Calculated properties

| Crystal | Space group | Functional | Volume [Å^3/atom] |
|---|---|---|---|
| Ba2CaNpS6 | P2_1/c | r2SCAN+rVV10 | 27.0 |
| SrFeOSe | Pnma | r²SCAN | 20.9 |
| Ti2MoZn | P4/mmm | r²SCAN | 15.7 |
| LaPtGe2 | Immm | r²SCAN | 20.9 |
| TiTaCr | Amm2 | r²SCAN | 15.6 |
| Tl5UTe4 | C2/m | r2SCAN+rVV10 | 34.4 |
| CaMg2Zn | P4/nmm | r²SCAN | 24.4 |
| BaCuAgSb2 | I-4m2 | r2SCAN+rVV10 | 25.6 |